Task: estimate the GGA-PBEsol result for AlNbO$_4$ (space group F$\bar{4}$3m).
Answer: bulk modulus 95 GPa

Task: estimate the r2SCAN meta-GGA result for Hf$_3$ZrO (space group Pm$\bar{3}$m).
Answer: bulk modulus 144 GPa

Task: estimate the HSE06 hybrid DFT result for Pd$_5$Sn (space group R32).
Answer: bulk modulus 167 GPa

Q: What does MACE-MPA-0 (machine-learned potential) give for BaAlAs$_2$O$_8$ (space group P$\bar{3}$m1)?
A: The bulk modulus is 69 GPa.